Calculated properties

Task: estimate the LAK on r2SCAN geometries result for an O atom (bonded to 3 In and 1 Zn; to 3 In without the defect; 2.59 Å from the defect) at an O vacancy holding one H (charge -1; as H on metal; the missing O was bonded to 2 In and 1 Ga; nearest metals Ga at 1.8 Å, In at 2.2 Å, Zn at 2.7 Å, Ga at 3.0 Å and In at 3.2 Å) in low-density non-crystalline InGaZnO4 (mass density 4.75 g/cm³) (remark: such values missed their lab check; a learned potential made the glass; it may ionize in a larger cell; metals trap two of the electrons, and in HSE06 such forms are almost never as stable as charge +1).
Answer: ¹⁷O NMR quadrupolar coupling parameter C_Q -3.94 MHz